We ran PET-OMat-S (machine-learned potential) on Zr₃VNi₈Ga₄ (Pm3̄m) and found that its V/N is 14 Å³ per atom.
When Mg2CuInS4 (I-42m) is calculated with r²SCAN, the V/N is 22 Å³ per atom.